First-principles data

r2SCAN+rVV10 on rescaled PBEsol geometries gives the silver impurity atom on the (111) facet of cobalt metal (Fm-3m, cubic) (Ag dopant occupying a surface Co lattice site at the step foot, one dopant per 7.3 Å step length, non-reconstructed (332) vicinal slab, 11.3 Å terraces, close-packed B-step with a triangular microfacet) a local magnetic moment on Ag of 0.0 Bohr magnetons.